Calculated properties

At the r2SCAN+rVV10 level, an O atom (bonded to O, and to Ta of the surface; one of 2 alike) of intact adsorbed O3 on TaN(100) (cubic, clean, distorted) (at a coverage of 0.65/nm²) (remark: the thin slab distorts; the surface is metastable, as it has a lower form; at best metastable, as a reacted form is lower) shows an oxygen–oxygen bond length of 1.45 Å, a d(O–Ta_surf) of 1.94 Å and a perpendicular height above the outermost heavy atom of the adsorbate-free substrate of 1.5 Å.
At the RPBE//r2SCAN+rVV10 level, the reaction Y-O-H* + ZrCl4 → Y-O-ZrCl3* + HCl (next cycle's ligand exchange; following O-H* + YCp3 → O-Y(C5H5)2* + CpH and then O-Y(C5H5)2* + H2O → O-Y(C5H5)(OH)* + CpH and then O-Y(C5H5)(OH)* + H2O → O-Y(OH)2* + CpH; the grafted Y is bonded to three O and one OH of the surface) on α-cristobalite SiO2(101) with 4.9 single silanols per nm² (1.63 nm² cell) (remark: r2SCAN+rVV10 missed its lab check on barriers; a surface group had already gained or lost an atom, unlike in the equation; the starting fragment isn't quite the equation's) shows a reaction barrier with respect to the adsorbed initial state of 1.10 eV, a ΔE‡ relative to separated reactants of -0.12 eV, a reverse energy barrier from the product state before desorption of 0.06 eV and an overall activation energy (maximum energy increase from any state to any later state, including desorption) of 1.23 eV.
According to r²SCAN, the vacancy-B pair (V_Si–B_Ge) in zinc blende SiGe (an ordered alloy, charge -1, C3v symmetry, atom: the defect's B, with 3 Si as neighbours) (remark: the ground state's spin is unsure; a nearby empty level may soften the modes too much; another spin is lower in r2SCAN) has an Einstein wavenumber ν̃_E in the stiffest direction with the remaining atoms held fixed of 621 1/cm, a middle principal Einstein frequency of the atom with the rest of the lattice held fixed of 617 1/cm and a lowest principal Einstein frequency of the atom with the rest of the lattice held fixed of 343 1/cm.
According to r²SCAN, an ordered alloy formed by replacing 1 out of every 16 Mo atoms with P in Mo (Im-3m, #229) (neutral Mo15P supercell, space group Pm-3m, uniaxial tension along [100], transverse stresses relaxed) has a ΔV/V0 at 1% tensile strain of 0.4 %, a ΔV/V0 at 2.5% tensile strain of 1.0 %, a ΔV/V0 at 5% tensile strain of 2.0 %, a ΔV/V0 at 7.5% tensile strain of 2.9 %, a ΔV/V0 at 10% tensile strain of 3.8 % and a ΔV/V0 at 12.5% tensile strain of 4.3 %.
At the RPBE level, an ordered alloy formed by replacing 1 out of every 16 Ru atoms with Sn in Ru (P63/mmc, #194) (P-6m2 Ru15Sn cell, zero net charge, [0001] tensile loading, transverse and shear stresses relaxed) shows a σ_true at 1% tensile strain of 4.14 GPa, a σ_true at 2.5% tensile strain of 9.88 GPa, a σ_true at 5% tensile strain of 18.2 GPa, a σ_true at 7.5% tensile strain of 24.4 GPa, a σ_true at 10% tensile strain of 27.6 GPa and a σ_true at 12.5% tensile strain of 27.9 GPa.
According to PBEsol on HSE06 geometries, the vacancy-La pair (V_O–La_Zr) in monoclinic ZrO2 (charge -2, spin 1/2, on the O site with 3 Zr at a mean 2.09 Å, about C1 symmetry, nucleus: Zr with 7 O at 2.06 to 2.26 Å, 3.55 Å from the atom with the most spin) (remark: not checked against measurements) has an e²qQ/h (⁹¹Zr) of -21.7 MHz.
According to r²SCAN, a Cd interstitial defect (Cd_i) in Ni2Si (Pnma, #62) (remark: not checked against measurements; the whole cell distorts, so it may depend on the cell's size; it pushes an atom of Ni off its site) has a heat of solution of Cd from bulk cadmium of 5.29 eV.
At the r2SCAN with half a core hole level, an O atom (neighbours Zn at 1.97 Å (which has 4 O), Zn at 2.01 Å (4 O), In at 2.10 Å (5 O), In at 2.34 Å (6 O)) in amorphous In-Zn oxide (In:Zn = 1:3) (defect-free, quenched sample 5, 1 eV broadening, energy scale calibrated to ZnO's measured peak) (remark: such values missed their lab check; a learned potential made the glass) shows a rising-edge energy at 0.25 Mb in the O K-edge absorption spectrum of 531.61 eV, an O K-edge XAS intensity-weighted average energy (IWAE, 528–548 eV) of 538.58 eV, an O K-edge NEXAFS peak position (1st of 2) of 533.5 eV and an E_peak (O K-edge XAS, 2nd of 2 peaks) of 539.4 eV.
At the harmonic transition-state theory on r2SCAN+rVV10//rev-vdW-DF2 level, the reaction SiHCl3* → SiHCl2* + Cl* on Si-terminated CoSi2(111) precovered with 2.7 Me-amd per nm² (1.49 nm² cell, Me-amd: N,N'-dimethylacetamidinate) (remark: the same calculation in rev-vdW-DF2 missed its lab check on clean surfaces' barriers; the layer has a lower arrangement that the search missed; the barrier may be too low, as DFT didn't follow the whole path) shows a 200 °C forward rate constant, log10(k/s⁻¹) of 3.0, a 300 °C forward rate constant, log10(k/s⁻¹) of 4.9, a 400 °C forward rate constant, log10(k/s⁻¹) of 6.2 and a log10(reaction probability per collision from the gas) at 300 °C, site blocking by the layer ignored of -7.8.
At the HSE level, the O-La pair (O_F–La_Ca) in CaF2 (Fm-3m, #225) (ground-state structure at each charge state q) (remark: the supercell may bias an open shell's anisotropy; not checked against measurements) shows a P_min (q = +1, EF at VBM), lowest principal value of the elastic dipole tensor Pij (P > 0 for expansion) of 3.6 eV, a P2 (principal elastic dipole components ordered P1 ≤ P2 ≤ P3, positive = expansive), q = +1, EF = E_VBM of 7.7 eV and a largest elastic dipole eigenvalue at charge +1, Fermi energy at the valence-band maximum (positive if the lattice expands) of 7.7 eV.
According to r2SCAN+rVV10, the reaction HF(g) → F(surface) + 1/2 H2(g) on F/Ag(100) with 12.0 F atoms nm⁻² adsorbed on the originally clean surface (cell area 1.33 nm²) (remark: this method missed its lab check; a rebuilt layer, which a real surface needn't reach) has an integral reaction energy at this coverage, averaged from zero coverage of 0.10 eV.
At the r2SCAN+rVV10 level, the reaction Si-O + NH3 → Si-NH2 + H-O of one molecule with one Si-O bond in amorphous Hf2Si2O5N2 (at one 1.59 Å bond picked for a low transition state, with the attacked Si bonded to 3 O and 1 N, and the leaving O to 1 Si and 1 Hf at an angle of 132° to the bond, before the molecule comes) (remark: a learned potential made the glass) shows an atoms-in-molecules (AIM) charge on the Si undergoing attack of 3.21 e and a Bader charge of the leaving oxygen of -1.50 e.
At the GGA-PBEsol level, a 2-atom Ti cluster on Si(100)-(2×1), with one H on each dimer atom (lowest form found, including any reaction with the surface) (remark: the same calculation in r2SCAN+rVV10 missed its lab check; an atom lies within the surface; it reacts with the surface, and a lower structure may well be missing) shows a binding energy per atom relative to isolated adatoms (positive = bound) of 0.32 eV.
According to r²SCAN, a Ga atom (with a share of the trapped electrons; neighbours O at 1.84, 1.92 and 1.93 Å; nearest metal In at 2.60 Å; 3.58 Å from the defect) at interstitial H (charge -1; as a hydroxyl; nearest metals Ga at 2.4 Å, Ga at 2.5 Å, Ga at 2.6 Å, Ga at 2.6 Å and In at 2.8 Å) in amorphous In-Ga oxide (In:Ga = 1:2) (remark: a learned potential made the glass; metals trap two of the electrons, and in HSE06 such forms are almost never as stable as charge +1; includes a lasting rearrangement of the glass) has a change in s-orbital occupation in the atomic sphere relative to the same atom in the defect-free structure of 0.09.
At the r2SCAN+rVV10 level, a C atom (bonded to O and Co, and to O of the surface) of intact adsorbed dicobalt hexacarbonyl tert-butylacetylene on bare (-111) surface of monoclinic HfO2 (at a coverage of 0.76/nm²) (remark: at best metastable, as a reacted form is lower) shows a r(C-O) of 1.27 Å, a r(C-Co) of 1.92 Å, a d(C–O_surf) of 1.32 Å and a perpendicular height above the outermost heavy atom of the adsorbate-free substrate of 1.3 Å.
According to HSE, the Zn-N pair (Zn_Al–N_O) in α-Al2O3 (charge -1, spin 1/2, about C1 symmetry, nucleus: Al with 1 N at 1.86 Å and 5 O at 1.86 to 2.01 Å, 1.86 Å from the atom with the most spin) (remark: the isotropic part lacks core polarization) has a ²⁷Al Fermi contact coupling A_iso of -32.4 MHz and a ²⁷Al anisotropic hyperfine constant b (A∥ = a + 2b) of 0.80 MHz.
At the HSE06-D3//r2SCAN+rVV10 level, iPrOH adsorbed on hydroxylated β-Ga2O3(010), with 5.8 terminal OH and 5.8 bridging OH per nm² (molecular adsorption, coverage 0.73 nm⁻²) (remark: not checked against measurements) shows an Ead (negative values indicate attraction to the surface) of -1.04 eV.
At the r²SCAN level, Ca on Ni's site in Ni3Si (Pm-3m) (remark: not checked against measurements) shows a defect formation energy of dissolved Ca, chemical potentials fixed by bulk Ca and bulk Ni of 3.28 eV.
According to HSE06 ΔSCF on r2SCAN+rVV10 geometries, a surface N atom (bonded to 3 Ga, and to Ta of the adsorbate; 0.1 Å above the adsorbate-free surface's top heavy atom; one of 2 alike) beside intact adsorbed TaCl5 on bare GaN(10-10) (coverage 1.01 per nm²) (remark: its lab check passed, but had no case like this; partly dissociated, with a bond stretched by over 18%) has a BE(N 1s) relative to E_vac of the surface prior to adsorption (single-line experimental calibration) of 402.11 eV and a nitrogen 1s core-electron binding energy shift (ΔCEBE) from the same level in the substrate of 0.32 eV.
According to transition-state theory on HSE06-D3(BJ)//r2SCAN+rVV10, the ligand transfer Cl* + Zn(CH3)2 → CH3* + ZnCl(CH3), which hands CH3 to a top Cu atom (originally bonded to 3 Cl) on CuCl surface with (110) orientation (cell area 1.60 nm²) (remark: r2SCAN+rVV10 missed its lab check on barriers; a lower path may exist; the products lie above the transition state; the whole slab distorted, so it may not be the real surface) has a log10 of the reaction rate per free site (s⁻¹) from the gas at 1 Torr and 150 °C of -2.4, a log10 of the reaction rate per free site (s⁻¹) from the gas at 1 Torr and 250 °C of -1.7, a log10 of the reaction rate per free site (s⁻¹) from the gas at 1 Torr and 350 °C of -1.2, a log10 of the kinetic constant in s⁻¹ for the adsorbed molecule passing over the barrier at 150 °C of 5.1, a log10 of the kinetic constant in s⁻¹ for the adsorbed molecule passing over the barrier at 250 °C of 6.7 and a log10 of the kinetic constant in s⁻¹ for the adsorbed molecule passing over the barrier at 350 °C of 7.9.
At the harmonic transition-state theory on optB88-vdW//rev-vdW-DF2 level, the reaction TiCl4* → TiCl3* + Cl* on Al-terminated γ-TiAl(110) precovered with 17.5 Al per nm² (A = 1.37 nm²) (remark: the same calculation in rev-vdW-DF2 missed its lab check on clean surfaces' barriers; DFT didn't follow the whole path; may be too fast, as any rise to the separated fragments isn't counted) shows a 200 °C forward rate constant, log10(k/s⁻¹) of 10.2, a 300 °C forward rate constant, log10(k/s⁻¹) of 10.6, a 400 °C forward rate constant, log10(k/s⁻¹) of 10.9 and a common logarithm of the reaction probability per molecule striking the surface from the gas at 300 °C of 0.0.
According to r2SCAN+rVV10 with HSE06 band edges, C incorporated on the Pb sublattice (C_Pb) in rock salt PbSe (Fm-3m, #225) (remark: a lower state may be missing; spin-orbit coupling matters here, and is left out; this method missed its lab check) has an E(+2/+1) - E_VBM of 0.53 eV and an E_CBM - E(+2/+1) of 0.19 eV.
At the LDA on PBEsol geometries level, I randomly substituted for Ta in Ta (Im-3m, #229) (6.0 for every 100 atomic sites of the perfect crystal) shows a Fermi-level DOS per atom of 1.1 states/(eV atom).
At the ωB97M-V//r2SCAN+rVV10 level, the reaction GaBr2* + F* → Ga vacancy + GaFBr2(g) at a top Ga atom (originally bonded to 5 F) on GaF3(01-12), fivefold site (cell area 2.01 nm²) (remark: not checked against measurements; a state may be metastable) shows an E_des of the etch product of 3.54 eV.